DFT results

Compound, Space group, Theory, Computed E_g [eV]
MgP₂, No. 33, DSH, 2.3